{"compound": "monoclinic HfO2(-111), initially bare, with O replaced by 2 Cl at 3.1 per nm²", "system": "recoil ejection of Hf from the surface, Hf launched straight out along the surface normal, 4×Hf-O + 2×Hf-Cl bonds, 2.33 Å under the highest atom, A = 1.31 nm², T = 0 K", "method": "r2SCAN molecular dynamics", "remark": "not checked against measurements", "outward E_kin of HfCl2O after escape (estimate for 23.12 eV recoil) [eV]": 0.12, "outward E_kin of HfCl2O after escape (estimate for 24.39 eV recoil) [eV]": 0.71, "outward E_kin of HfCl2O after escape (estimate for 32.89 eV recoil) [eV]": 9.52}
{"compound": "OH-terminated α-cristobalite SiO2(101), 4.9 single SiOH/nm²", "system": "reaction O-Mn(C5H5)* + N2H4 → O-Mn(NHNH2)* + CpH (co-reactant's ligand exchange; following O-H* + MnCp2 → O-Mn(C5H5)* + CpH; the grafted Mn is bonded to one O and one OH of the surface), A = 1.63 nm² per surface cell", "method": "transition-state theory on r2SCAN+rVV10", "remark": "this method missed its lab check on barriers; the products lie above the transition state; the reference surface isn't in its lowest form", "log10 k (s⁻¹) for barrier crossing from the adsorbed state, 400 °C": 5.6}